r2SCAN meta-GGA run on cassiterite (SnO2), substitutional Ta on the Sn site (TaSn), global-minimum configuration found for each charge state (remark: not checked against measurements) finished: lowest eigenvalue of the elastic dipole tensor in charge state +1, with the Fermi level at the VBM (positive for lattice expansion) = -5.2 eV, middle eigenvalue of the elastic dipole tensor, charge state +1, E_F at the valence band maximum (positive for lattice expansion) = -3.8 eV, maximum eigenvalue of the elastic dipole tensor P_ij for q = +1 and E_F = E_VBM (positive = expansive) = -0.8 eV